First-principles data

| Crystal | Symmetry | Case | Theory | Remark | Result |
|---|---|---|---|---|---|
| monoclinic Ta$_{5}$NbN$_{6}$ | Cm | +1% strain applied along the [100] axis | DFT (PBEsol) | - | longest center-to-vertex distance in the Nb coordination polyhedron 2.174 Å; ⟨ε$_{⊥}$⟩ -0.253 % |
| monoclinic NbTi$_{3}$O$_{8}$ | C2/m | -1.2% strain applied along the [100] axis | DFT (PBE) | - | longest center-to-vertex distance in the Nb coordination polyhedron 2.019 Å; ⟨ε$_{⊥}$⟩ 0.435 % |
| orthorhombic VNbO$_{4}$ | Cmmm | -1.6% biaxial strain parallel to (001) | DFT (PBEsol) | - | longest center-to-vertex distance in the Nb coordination polyhedron 2.001 Å; out-of-plane strain ε$_{⊥}$ for the (001) orientation 1.674 % |
| orthorhombic Ba$_{2}$FeNbO$_{6}$ | Amm2 | -0.8% biaxial strain parallel to (001) | DFT (PBE) | - | longest center-to-vertex distance in the Nb coordination polyhedron 2.015 Å; out-of-plane strain ε$_{⊥}$ for the (001) orientation 0.313 % |
| perovskite-type RbNbO$_{3}$ | Amm2 | +2% biaxial strain parallel to (001) | DFT (PBEsol) | - | longest center-to-vertex distance in the Nb coordination polyhedron 2.271 Å; out-of-plane strain ε$_{⊥}$ for the (001) orientation -0.952 % |
| monoclinic ordered NbAs$_{0.25}$P$_{0.75}$ | C2 | +2% strain applied along the [010] axis | DFT (PBEsol) | - | longest center-to-vertex distance in the Nb coordination polyhedron 2.582 Å; ⟨ε$_{⊥}$⟩ -0.517 % |
| SbNbCl8 | C2/m | at 2 GPa | PBE+D3(BJ) | - | longest center-to-vertex distance in the Nb coordination polyhedron 2.515 Å; change in cell volume -9.262 % |
| orthorhombic NbWO$_{4}$ | Cmmm | +0.8% strain applied along the [010] axis | DFT (PBEsol) | - | longest center-to-vertex distance in the Nb coordination polyhedron 2.064 Å; ⟨ε$_{⊥}$⟩ -0.147 % |
| orthorhombic Nb$_{2}$V$_{2}$CN$_{3}$ | Imm2 | -3% strain applied along the [001] axis | DFT (r2SCAN) | - | longest center-to-vertex distance in the Nb coordination polyhedron 2.192 Å; ⟨ε$_{⊥}$⟩ 0.749 % |
| AlNbTe4 | I222 | - | rev-vdW-DF2 | - | longest center-to-vertex distance in the Nb coordination polyhedron 2.635 Å |
| orthorhombic NbWMoSi$_{6}$ | Fmm2 | +2.4% biaxial strain parallel to (001) | DFT (r2SCAN) | - | longest center-to-vertex distance in the Nb coordination polyhedron 2.718 Å; out-of-plane strain ε$_{⊥}$ for the (001) orientation -0.762 % |
| monoclinic ordered Ta$_{0.5}$Nb$_{0.5}$P | C2 | +1% biaxial strain parallel to (010) | DFT (PBE) | - | longest center-to-vertex distance in the Nb coordination polyhedron 2.564 Å; out-of-plane strain ε$_{⊥}$ for the (010) orientation -0.879 % |
| orthorhombic ordered Ta$_{0.5}$Nb$_{0.5}$MoP$_{2}$ | Amm2 | +1.5% biaxial strain parallel to (001) | DFT (r2SCAN) | - | longest center-to-vertex distance in the Nb coordination polyhedron 2.545 Å; out-of-plane strain ε$_{⊥}$ for the (001) orientation -1.243 % |
| Ti2NbCo9 | Cmmm | +2.4% uniaxial strain along [100] | DFT (r2SCAN) | - | longest center-to-vertex distance in the Nb coordination polyhedron 2.579 Å; ⟨ε$_{⊥}$⟩ -0.613 % |
| orthorhombic ordered Ta$_{0.75}$Nb$_{0.25}$C | Pmm2 | +1% strain applied along the [001] axis | DFT (PBE) | - | longest center-to-vertex distance in the Nb coordination polyhedron 2.294 Å; ⟨ε$_{⊥}$⟩ -0.212 % |
| orthorhombic TaNbCN | Pmm2 | +1% strain applied along the [010] axis | DFT (r2SCAN) | - | longest center-to-vertex distance in the Nb coordination polyhedron 2.262 Å; ⟨ε$_{⊥}$⟩ -0.208 % |
| NbWS3Te | Pm | -1% biaxial strain in the (001) plane | PBE+D3(BJ) | - | longest center-to-vertex distance in the Nb coordination polyhedron 2.477 Å; out-of-plane strain ε$_{⊥}$ for the (001) orientation 0.392 % |
| orthorhombic ScNbGa$_{2}$Sb$_{2}$ | Amm2 | +2.4% biaxial strain parallel to (001) | DFT (PBEsol) | - | longest center-to-vertex distance in the Nb coordination polyhedron 2.953 Å; out-of-plane strain ε$_{⊥}$ for the (001) orientation -1.827 % |
| NbWRu2O8 | P2/m | +0.8% biaxial strain in the (100) plane | DFT (PBE) | - | longest center-to-vertex distance in the Nb coordination polyhedron 2.013 Å; out-of-plane strain ε$_{⊥}$ for the (100) orientation -1.155 % |
| orthorhombic ordered Hf$_{0.5}$Zr$_{0.5}$NbN$_{2}$ | Pmm2 | -2% biaxial strain parallel to (001) | DFT (r2SCAN) | - | longest center-to-vertex distance in the Nb coordination polyhedron 2.252 Å; out-of-plane strain ε$_{⊥}$ for the (001) orientation 1.229 % |
| alpha-Nb$_{2}$C | Pnma | +0.8% strain applied along the [010] axis | DFT (PBEsol) | - | longest center-to-vertex distance in the Nb coordination polyhedron 2.213 Å; ⟨ε$_{⊥}$⟩ -0.199 % |
| orthorhombic TiNbAl$_{6}$ | Cmmm | -0.5% strain applied along the [100] axis | DFT (PBE) | - | longest center-to-vertex distance in the Nb coordination polyhedron 2.894 Å; ⟨ε$_{⊥}$⟩ 0.057 % |
| monoclinic NbVO$_{5}$ | Cc | +4.5% strain applied along the [001] axis | DFT (PBE) | - | longest center-to-vertex distance in the Nb coordination polyhedron 2.320 Å; ⟨ε$_{⊥}$⟩ -0.866 % |
| monoclinic ordered Ta$_{1.5}$Nb$_{0.5}$O$_{5}$ | Pm | +0.5% strain applied along the [010] axis | DFT (PBE) | - | longest center-to-vertex distance in the Nb coordination polyhedron 2.255 Å; ⟨ε$_{⊥}$⟩ -0.044 % |
| Hf2ZrNbO8 | Pmm2 | +0.75% uniaxial strain along [100] | DFT (PBE) | - | longest center-to-vertex distance in the Nb coordination polyhedron 2.056 Å; ⟨ε$_{⊥}$⟩ -0.247 % |
| orthorhombic ordered LiTa$_{0.5}$Nb$_{0.5}$O$_{3}$ | Amm2 | -0.75% biaxial strain parallel to (100) | DFT (PBEsol) | - | longest center-to-vertex distance in the Nb coordination polyhedron 1.976 Å; out-of-plane strain ε$_{⊥}$ for the (100) orientation 0.388 % |
| monoclinic ordered NbAs$_{0.375}$P$_{0.625}$ | Cm | +1% biaxial strain parallel to (001) | DFT (r2SCAN) | - | longest center-to-vertex distance in the Nb coordination polyhedron 2.641 Å; out-of-plane strain ε$_{⊥}$ for the (001) orientation -0.808 % |
| R-Nb$_{2}$O$_{5}$ | - | +1% strain applied along the [100] axis | DFT (PBEsol) | - | longest center-to-vertex distance in the Nb coordination polyhedron 2.208 Å; ⟨ε$_{⊥}$⟩ -0.342 % |
| orthorhombic TaNbO$_{5}$ | Pmm2 | -2% biaxial strain parallel to (100) | DFT (PBE) | - | longest center-to-vertex distance in the Nb coordination polyhedron 2.186 Å; out-of-plane strain ε$_{⊥}$ for the (100) orientation 1.507 % |
| NbMoO5 | Amm2 | -2.4% biaxial strain in the (001) plane | DFT (PBEsol) | - | longest center-to-vertex distance in the Nb coordination polyhedron 2.000 Å; out-of-plane strain ε$_{⊥}$ for the (001) orientation 2.385 % |
| orthorhombic TiNbSiGe | Pmm2 | +1% biaxial strain parallel to (001) | DFT (r2SCAN) | - | longest center-to-vertex distance in the Nb coordination polyhedron 3.148 Å; out-of-plane strain ε$_{⊥}$ for the (001) orientation -0.864 % |
| orthorhombic FeNbO$_{4}$ | Cmmm | +1% biaxial strain parallel to (001) | DFT (PBEsol) | not the ground state | longest center-to-vertex distance in the Nb coordination polyhedron 1.992 Å; out-of-plane strain ε$_{⊥}$ for the (001) orientation -0.578 % |